First-principles data

W3Nb4C3N4 (P3m1, No. 156), Zr-on-W substitution (site 3 of 3), with 8.33% zirconium / r2SCAN / lattice parameter along the a axis 2.950 Å / c lattice constant 20.07 Å / mean dopant–neighbour distance over the 6 closest atoms 2.265 Å / volume change per atom 0.783 %